Computed values

Within DFT (PBEsol), ordered Si0.25Ge0.75 (No. 156) is found to have an energy of mixing from Si and Ge in the P63/mmc structure of 11.26 meV/atom.

ordered Si0.75Ge0.25 (No. 156) was studied in DFT (PBEsol), where its energy of mixing from Si and Ge in the P63/mmc structure equals 9.726 meV/atom.